Computed values

Task: estimate the r2SCAN result for an O atom (bonded to 1 In, 1 Ga and 2 Zn; 3.17 Å from the defect) at interstitial H (charge +1; as a hydroxyl; nearest metals Zn at 2.4 Å, Zn at 2.4 Å, Ga at 2.7 Å, In at 2.9 Å and Zn at 3.4 Å) in amorphous InGaZnO4 of low density (4.75 g/cm³) (remark: such values missed their lab check; a learned potential made the glass).
Answer: quadrupole coupling C_Q of ¹⁷O 2.49 MHz and field-gradient asymmetry η 0.82